Computed values

Crystal; Theory; Remark; ΔG_ads (harmonic approximation, 200 °C, 10 Pa) [eV]; ΔG_ads (harmonic approximation, 300 °C, 10 Pa) [eV]; ΔG_ads (harmonic approximation, 400 °C, 10 Pa) [eV]
AlBr adsorbed on Mo(111); optB88-vdW//rev-vdW-DF2; "the same calculation in rev-vdW-DF2 missed its lab check on binding energies; some starts fell apart, so it may be short-lived"; -2.30; -2.06; -1.82